Simulation summary

monoclinic HgS (mercury sulfide) in C2/c, (010) slab
functional: r²SCAN
surface energy per unit area: 0.2 J/m^2